Calculated properties

| Crystal | Symmetry | Case | Functional | Remark | Result |
|---|---|---|---|---|---|
| perovskite NdVO$_{3}$ (100) | - | - | r²SCAN | - | surface energy σ 1.53 J/m2 |
| lithium lutetium copper selenide LiLu$_{2}$CuSe$_{4}$ | #6 | (001) surface plane, another cut | r2SCAN+rVV10 | may be polar | surface energy σ 0.54 J/m2 |
| InSnS$_{2}$Cl | #62 | - | r2SCAN+rVV10 | - | cell volume per atom 24.2 Å³ per atom |
| gold hafnium oxide AuHf$_{23}$O$_{48}$ | #44 | - | r²SCAN | - | mass density 10.42 g/cc; formation energy ΔE$_{cp}$ relative to the most competing phases 74 meV/atom; cohesive energy per atom 7.55 eV per atom |
| Mg$_{8}$MoSn$_{7}$Sb$_{15}$I | #1 | - | r2SCAN+rVV10 | - | magnetization M 0.00 μB/atom |
| intermetallic Sr$_{8}$Pd | #225 | - | GGA-PBEsol | - | calculated VBM–CBM gap 0.00 eV |
| intermetallic Ca$_{4}$IrGa$_{12}$ (100) | #229 | - | r²SCAN | - | surface energy σ 0.76 J/m2 |
| iron cobalt silicide Fe$_{3}$CoSi$_{4}$ | #146 | (3$\bar{1}$$\bar{2}$1) surface plane | r²SCAN | - | surface energy σ 2.16 J/m2 |
| RbBa$_{2}$O(PO$_{4}$) | #140 | - | r²SCAN | - | formation energy per atom -2.81 eV per atom |
| strontium yttrium iron oxide Sr$_{2}$YFe$_{3}$O$_{8}$ | #123 | - | r2SCAN+U | - | shear modulus 73 GPa; modulus of elasticity in tension 189 GPa |
| LuOF (101) | #129 | - | r²SCAN | - | surface energy σ 0.87 J/m2 |
| gold hafnium zirconium nitride Au$_{2}$Hf$_{3}$Zr$_{4}$N$_{6}$ | #166 | - | r²SCAN | - | formation energy per atom -1.63 eV per atom |
| intermetallic MgCrPt$_{4}$ | #123 | - | r²SCAN | the magnetic order is undecided | maximum on-site magnetic moment 3.19 Bohr magnetons; magnetization 0.00 T; absolute value of the spin polarization at E$_{F}$ 0.00 %; magnetic energy difference ΔE = E$_{other}$ − E$_{FM}$ (lowest-energy other order) -1 meV per magnetic atom |
| Y2AlCr2F15 | R-3c | (11-20) surface | r²SCAN | - | adsorption energy of CO calculated with this run's functional -0.95 eV |
| titanium molybdenum nitride Ti$_{7}$MoN$_{8}$ | #194 | - | r²SCAN | - | formation energy per atom -1.72 eV per atom |
| intermetallic NaMg$_{3}$Pt$_{2}$Ga$_{2}$ (0001) | #156 | - | GGA-PBEsol | - | surface energy σ 0.40 J/m2 |